1. CoCl2(10-14) slab with one more CoCl2 unit, ligand transfer Cl* + H(Me2amd) → Me2amd* + HCl (Me2amd = N,N'-dimethylacetamidinate), which hands Me2amd to the added Co atom (originally bonded to 4 Cl), 1.49 nm^2 surface supercell: r2SCAN+rVV10 length of the new N-Co bond in the product 2.08 Å